DFT results

compound; case; method; remark; +2/+1 CTL relative to the In0.5Ga0.5As VBM [eV]
a Ga dangling bond (backed by two As and one O) with Si in place of the Ga near the interface of Al2O3 on cation-terminated In0.5Ga0.5As(001); 0.4 Å into the In0.5Ga0.5As from interface 1, the upper cation-terminated (001) face of In0.5Ga0.5As against Al2O3; r2SCAN; "one site in one model; one charge is only metastable; the defect moves or rebonds away from this site; the same calculation in HSE06 missed its lab check"; -0.12